- tantalum tungsten nitride TaWN (space group P3m1): LAK theoretical band gap 0.00 eV